First-principles data

Q: What does r2SCAN meta-GGA give for BaSn2O3 [C2/c]?
A: The magnetization M is 0.00 μB/atom.

Q: What does r2SCAN meta-GGA give for VCo4Ga3 [I4/mmm] (remark: the magnetic order is undecided)?
A: The magnetization M is 0.00 μB/atom.

Task: estimate the r2SCAN meta-GGA result for Sc6Pd5 [Immm].
Answer: magnetization M 0.00 μB/atom

Task: estimate the r2SCAN+rVV10 result for Li2HgSnTe4 [I-42m].
Answer: magnetization M 0.00 μB/atom

Q: What does r2SCAN meta-GGA give for M'-LuTaO4 [P2/c]?
A: The magnetization M is 0.00 μB/atom.

Q: What does HSE06 hybrid DFT give for SrZn2O3 [Cmc21]?
A: The magnetization M is 0.00 μB/atom.

Q: What does r2SCAN meta-GGA give for PdP3 [Im-3]?
A: The magnetization M is 0.00 μB/atom.

Q: What does r2SCAN meta-GGA give for FeCo [R-3m]?
A: The magnetization M is 2.37 μB/atom.
Experiment gives FeCo (CuZn type, Pm-3m) a saturation moment per atom of 2.35 μB (0 K, ordered state).

Task: estimate the r2SCAN+U result for Cu2Co(AsO4)2 [P-1].
Answer: magnetization M 0.00 μB/atom

Q: What does r2SCAN+rVV10 give for Cs2PtS2 [Immm]?
A: The magnetization M is 0.00 μB/atom.

Task: estimate the r2SCAN+rVV10 result for Ba2Ag2ThSe5 [C2/m].
Answer: magnetization M 0.00 μB/atom

Task: estimate the rev-vdW-DF2 result for TeSe5 [C2].
Answer: magnetization M 0.00 μB/atom

Task: estimate the r2SCAN meta-GGA result for Li3RuO4 [P2/c].
Answer: magnetization M 0.00 μB/atom

Q: What does r2SCAN meta-GGA give for high-temperature BaGeO3?
A: The magnetization M is 0.00 μB/atom.

Q: What does HSE06+D3 give for GaAlSb2 [R3m]?
A: The magnetization M is 0.00 μB/atom.

Q: What does r2SCAN+U give for Sr2Ti6O13 [C2/m]?
A: The magnetization M is 0.00 μB/atom.

Task: estimate the r2SCAN meta-GGA result for Ca3Ga3N5 [P-1].
Answer: magnetization M 0.00 μB/atom

Task: estimate the r2SCAN meta-GGA result for Ta3P [P42/n].
Answer: magnetization M 0.00 μB/atom

Q: What does r2SCAN meta-GGA give for TiCo6Ni [Fm-3m]?
A: The magnetization M is 1.20 μB/atom.

Q: What does r2SCAN meta-GGA give for Ca3Cu2O5 [Immm]?
A: The magnetization M is 0.00 μB/atom.

Task: estimate the r2SCAN meta-GGA result for Ti2AlSi3 [Amm2].
Answer: magnetization M 0.00 μB/atom

Q: What does HSE06 hybrid DFT give for SrGa4O7 [C2/c]?
A: The magnetization M is 0.00 μB/atom.

Task: estimate the r2SCAN meta-GGA result for KSr8 [I4/mmm] (remark: the magnetic order is undecided).
Answer: magnetization M 0.22 μB/atom

Q: What does HSE06+D3 give for CaI2 [P-3m1]?
A: The magnetization M is 0.00 μB/atom.

Task: estimate the r2SCAN meta-GGA result for As2S5 [Fdd2].
Answer: magnetization M 0.00 μB/atom

Q: What does r2SCAN meta-GGA give for VMoB2 [Amm2]?
A: The magnetization M is 0.00 μB/atom.

Task: estimate the r2SCAN meta-GGA result for Zr2NiCu [P21/m].
Answer: magnetization M 0.00 μB/atom

Q: What does HSE06 hybrid DFT give for Mg2SnGeP4 [I-4]?
A: The magnetization M is 0.00 μB/atom.

Task: estimate the r2SCAN meta-GGA result for Ca2LaAgF8 [P4/mmm].
Answer: magnetization M 0.00 μB/atom

Q: What does r2SCAN meta-GGA give for Nb2Te [C2/m]?
A: The magnetization M is 0.00 μB/atom.

Q: What does r2SCAN meta-GGA give for Nd3Ga3Al2SnO14 [P321] (remark: 4f moments left out)?
A: The magnetization M is 0.00 μB/atom.

Task: estimate the HSE06 hybrid DFT result for Sn2Sb2Te5 [P-3m1].
Answer: magnetization M 0.00 μB/atom